DFT results

Crystal, Space group, Method, Result
SrGeTeO6, "P312, no. 149", r2SCAN meta-GGA, shear modulus 56 GPa; Young's modulus 144 GPa
CaPdSb, "Pnma, no. 62", r²SCAN+rVV10, calculated band gap 0.00 eV